First-principles data

Within PBEsol on HSE06 geometries, Ge on N's site in wurtzite GaN [P63mc] (charge 0, spin 1/2, about C1 symmetry, nucleus: Ga with 4 N at 1.93 to 1.95 Å, 5.0 Å from the atom with the most spin) (remark: the isotropic part lacks core polarization) is found to have a gallium-69 contact hyperfine constant of 33.5 MHz and a b(⁶⁹Ga) (axial hf term, A∥ = a + 2b) of 3.87 MHz.